When an O-on-N antisite (ON) in sinoite (Si₂N₂O) (charge +1, C1 symmetry, atom: the defect's O, with 3 Si as neighbours) is calculated with RPBE at r2SCAN's lattice, the Einstein wavenumber ν̃_E in the stiffest direction with the remaining atoms held fixed is 635 cm⁻¹. When an O atom (bonded to 4 In at 2.08 to 2.23 Å) in In₂O₃ in the amorphous phase (melt-quench model no. 1, without defects) is calculated with HSE06 on r2SCAN geometries (remark: such values missed their lab check; a learned potential made the glass), the ¹⁷O NMR quadrupolar coupling parameter C_Q is -2.99 MHz. When the transition state of the gas-phase reaction Si(CH3)2(N(CH3)2)2 + Si(CH3)(OSiH3)3 → Si(CH3)3(N(CH3)2) + Si(OSiH3)3(N(CH3)2) (singlet path; second reactant: a molecular model of a methyl; surface modeled: a low-k organosilicate) is calculated with ωB97X-D3(BJ), the abs(ν_imag) is 240 cm⁻¹ and the Hirshfeld group charge Q of the atoms originating from the first reactant is 0.15 e. We ran HSE06 hybrid DFT on Al on C's site in C (Fd-3m) (charge 0, spin 1/2, about C3v symmetry, nucleus: C with 3 C at 1.50 to 1.52 Å and 1 Al at 1.77 Å, 2.92 Å from the atom with the most spin, mean of 3 alike) and found that its A(¹³C) principal value (smallest in magnitude) is -1.22 MHz, its principal ¹³C hyperfine coupling constant of intermediate magnitude is -1.23 MHz, its largest-magnitude principal value of the ¹³C hyperfine tensor is 12.7 MHz and its core-polarization contribution to the ¹³C isotropic hyperfine coupling constant is -4.84 MHz. When gaseous InCl2(OMe)⁺ (doublet, cation of: dichloro(methoxo)indium) is calculated with ωB97X-D3(BJ), the In partial atomic charge (Hirshfeld) is 0.86 e, the minimum Hirshfeld charge on a single Cl atom is -0.10 e, the most positive chlorine Hirshfeld atomic charge is -0.08 e, the Hirshfeld partial charge on the methoxido ligand is 0.31 e, the integrated spin density on the In atom (Hirshfeld partitioning) is 0.02 and the Hirshfeld spin population on each Cl atom is 0.00. We ran ωB97M-V//ωB97X-D3(BJ) on Sn(OH)₄⁻(g) → Sn(OH)₃⁻(g) + OH(g) (remark: not checked against measurements) and found that its dissociation energy D_0 is 1.79 eV. When the reaction N-H* + SiH3(NiPr2) → N-SiH3* + HNiPr2 (first ligand exchange) on (101) face of α-cristobalite (SiO₂) bearing 4.9 NH₂ per square nanometre (1.63 nm² supercell) is calculated with HSE06-D3(BJ)//r2SCAN+rVV10 with a ωB97M-V cluster correction (remark: not checked against measurements; the surface is metastable, as it has a lower form), the E(pre-reaction complex) − E(surface) − E(gas-phase reactant) is -0.69 eV, the overall reaction energy ΔE (isolated reactants → isolated products) is -0.40 eV, the ΔE (separated reactants → adsorbed products, before desorption) is -0.66 eV and the energy of desorption of the volatile reaction product is 0.26 eV. We ran LAK on r2SCAN geometries on Sb-doped 3C-SiC (F-43m, 7.6×10²⁰ cm⁻³, 1.56% of C sites substituted) (non-SOC calculation, ordered array of neutral impurities, host at its undoped r2SCAN lattice constants) (remark: the same calculation in HSE06 missed its lab check) and found that its computed ΔE_g (undoped host, same electron density, jellium background) is -0.025 eV, its electron optical mass in the jellium-doped pure host at equal carrier density is 0.350 m₀ and its unscreened ħω_p (undoped host, same electron count, jellium background) is 1.72 eV. When SiF₂(OH)⁺ formation from gas-phase SiF₃(OH) (e⁻ + SiF₃(OH) → SiF₂(OH)⁺ + F + 2e⁻) is calculated with ωB97M-V//ωB97X-D3(BJ) (remark: not checked against measurements), the thermochemical threshold at 0 K is 15.15 eV. When an O atom (bonded to 2 In and 1 Zn; to 2 In and 2 Zn without the defect; 3.76 Å from the defect) at interstitial H (charge -1; as a hydroxyl; nearest metals Zn at 2.4 Å, Zn at 2.4 Å, Ga at 2.7 Å, In at 3.0 Å and Zn at 3.4 Å) in low-density non-crystalline InGaZnO₄ (mass density 5.24 g/cm³) is calculated with r2SCAN meta-GGA (remark: not checked against measurements; a learned potential made the glass; metals trap two of the electrons, and in HSE06 such forms are almost never as stable as charge +1; includes a lasting rearrangement of the glass; without the cell's charged background, about 0.2 eV higher per unit of positive charge; with the core hole its sign may differ), the initial-state O 1s core-level binding energy shift relative to the O average in the defect-free film is -0.46 eV and the defect-induced initial-state shift in the O 1s binding energy of the same atom is -0.40 eV. When the aqueous cleavage of the Si-O bond of SiH(SiH3)2-OH (a cluster model of silicon) by HF2⁻ (1 M etchant, 3 more waters treated explicitly, associative channel) is calculated with LC-ωPBE-D3(BJ)/SMD//B3LYP-D4 (remark: this method missed its lab check), the G(reactant complex) − G(separated reactants) at 25 °C is 24.0 kJ mol⁻¹, the Gibbs energy change at 25 °C on going from the separated reactants to transition state 1 (Si-F formation accompanied by 2 H transfers) is 59.2 kJ mol⁻¹, the Gibbs free energy of the intermediate (adduct) relative to the separated reactants at 25 °C is 39.4 kJ mol⁻¹, the ΔG_TS2 (Si-O breaking + 2 H transfers, T = 25 °C, relative to the free reactants) is 48.1 kJ mol⁻¹ and the ΔG of the product complex vs. separated reactants (25 °C) is 7.5 kJ mol⁻¹. We ran binary-encounter-Bethe (BEB) theory on Hartree-Fock orbitals with an ωB97M-V threshold on gaseous Ge(OEt)3 (name: triethoxogermanium) (remark: not checked against measurements) and found that its peak value of the total electron ionisation cross-section Q_ion is 22.9 Å² and its position of the maximum in the electron ionisation cross-section is 82 eV.